First-principles data

With HSE06-D3(BJ) on r2SCAN+rVV10 geometries, we obtain for the HfSSe-on-HfSe₂ bilayer, with the HfSSe layer ordered Se-Hf-S upward, going from AbC AbC to AbC BcA stacking by sliding (atomic planes listed from the bottom, A/B/C for anions, layers strained to share one in-plane unit cell) (remark: not checked against measurements) a shift in the vacuum electrostatic potential step, Δ(V_above − V_below) of -0.8 mV and a reversible 2D polarisation P⊥ (half the absolute change in perpendicular dipole moment per unit area) of 0.004 pC/m.
With HSE06-D3(BJ) on r2SCAN+rVV10 geometries, we obtain for a bilayer of GaSe-type GaInSe2 (Se-Ga-In-Se from the bottom) on ZrSe2 sliding from AbC AbbA to AbC BccB stacking (atomic planes listed from the bottom, A/B/C for anions, layers strained to share one in-plane unit cell) (remark: not checked against measurements) a shift in the vacuum electrostatic potential step, Δ(V_above − V_below) of -20.0 mV and a reversible 2D polarisation P⊥ (half the absolute change in perpendicular dipole moment per unit area) of 0.088 pC/m.
With HSE06-D3(BJ) on r2SCAN+rVV10 geometries, we obtain for a parallel bilayer of WSi2N4 sliding from AbBcBbA BcCaCcB to AbBcBbA CaAbAaC stacking (at -4% biaxial strain, sites lettered from the bottom, anions in capitals) (remark: not checked against measurements) a shift in the vacuum electrostatic potential step, Δ(V_above − V_below) of -161.7 mV and a reversible 2D polarisation P⊥ (half the absolute change in perpendicular dipole moment per unit area) of 0.716 pC/m.
Calculations on a ZrS₂-supported ZrSSe layer (S-Zr-Se bottom to top) under the AbC AcB → AbC BaC sliding transition (atomic planes listed from the bottom, A/B/C for anions, layers strained to share one in-plane unit cell) with HSE06-D3(BJ) on r2SCAN+rVV10 geometries (remark: not checked against measurements) yield a shift in the vacuum electrostatic potential step, Δ(V_above − V_below) of -22.0 mV and a reversible 2D polarisation P⊥ (half the absolute change in perpendicular dipole moment per unit area) of 0.097 pC/m.